Within rSCAN, Y2O2Te (I4/mmm) is found to have a volume of 19 Å³/atom.
BaRu2SiP (I4mm) was studied in DFT (LDA), where its volume equals 19 Å³/atom.
Within PET-OMat-S (machine-learned potential), PbGe3Te4 (R3m) (at 1 GPa) is found to have a volume of 30 Å³/atom.
Within PET-OMAD-S (machine-learned potential), InAl5P2As4 (P3m1) (at 1 GPa) is found to have a volume of 23 Å³/atom.